Simulation summary

O replacing a dangling-bond N atom whose back-bonds go to two Si and one Ga, near an interface of Si₃N₄ on polar GaN, depth 1.1 Å in a-Si₃N₄ from interface 1 with the Ga face (0001) of GaN | HSE06 (remark: one site in one model; shallow levels aren't counted) | stable charge from the valence band maximum to the conduction band minimum of GaN 0.00 e
S-on-N substitution close to the Al₂O₃/GaN(0001) heterointerface, interface 1 (Al₂O₃ on Ga-polar GaN(0001)), 4.1 Å into the GaN | HSE06 (remark: one site in one model; shallow levels aren't counted) | stable charge from the valence band maximum to the conduction band minimum of GaN 1 e